According to r2SCAN on a learned potential's paths, boron vacancy diffusion in AlB2-type B2Zr (path: the easiest) has a migration barrier of 2.00 eV.

According to r²SCAN, the (130) surface of Hf3AlN in Cmcm (ending in Al over 3 Hf) has a surface energy per unit area of 1.9 J/m^2.

According to r²SCAN, the (010) surface of Cd3ZnO4 in Pmn21 (ending in Cd2O2 over CdZnO, from the bulk band edges) has an ionization potential (IP) of 5.7 eV.

At the r2SCAN+U level, the (110) face of Cl2Cr in No. 58 (Cl-terminated, with Cl and 2 Cr beneath) shows a mean tensile surface stress (τ11 + τ22)/2 of 0.1 N/m.